Computed values

F diffusing through the bulk of bcc Mo
functional: RPBE
remark: the same calculation in r2SCAN missed its lab check
energy of the substitutional F above the most stable state of F there: 0.00 eV
energy of the interstitial F above the most stable state of F there: 0.51 eV